the reactant complex of the gas-phase reaction MoCl5 + SiH(NH2)3 → MoHCl4 + SiCl(NH2)3, doublet; second reactant: a molecular model of a hydride on nitride; surface modeled: silicon nitride by ωB97M-V//ωB97X-D3(BJ) (remark: not checked against measurements) -> enthalpy at 298 K with respect to the infinitely separated reactants -105.2 kJ mol⁻¹
single aluminum solute atom on a substitutional site 2.2 Å below the (110) surface of niobium by rev-vdW-DF2 (remark: this method missed its lab check on pure metals) -> substitutional energy of Al at the Nb site (μ_Al and μ_Nb from the pure solids) -0.42 eV, seg. energy (ref. like site at depth 4.6 Å, negative favors this site) 0.27 eV
gas-phase cleavage of SiH(NH2)2⁺ into SiH(NH2) and NH2 with charge retention on NH2 by ωB97M-V//ωB97X-D3(BJ) (remark: not checked against measurements) -> dissociation energy at 0 K 8.04 eV
the reaction RuO2* → RuO* + O* on Ru(0001) precovered with 3.9 C per nm², 1.02 nm² cell by r²SCAN+rVV10//rev-vdW-DF2 (remark: the same calculation in rev-vdW-DF2 missed its lab check on clean surfaces' barriers; the layer rearranges into a higher form than its reference, and a lower one may exist; the search may have missed a lower arrangement of the layer) -> transition-state energy relative to the separately adsorbed products 0.44 eV